Calculations on InAlTe2 (R-3m) with GGA-PBE yield a crystal density of 5.638 g/cc, a mean nearest-neighbour (NN) spacing of 2.983 angstrom, an a-axis lattice constant of 4.160 angstrom, a cell parameter along the c axis of 23.41 angstrom and an average distance from the In site to its 6 nearest neighbors of 3.363 angstrom.

Calculations on HgMg3S2Te2 (P3m1) with GGA-PBEsol yield a formation energy of -0.78 eV atom⁻¹.